Lu5Re2C7 in Cmmm was studied in r²SCAN, where its elastic modulus c11 equals 454 GPa, its elastic modulus c12 equals 90.7 GPa, its elastic modulus c13 equals 58.1 GPa, its elastic modulus c22 equals 340 GPa, its elastic modulus c23 equals 100 GPa and its elastic modulus c33 equals 322 GPa.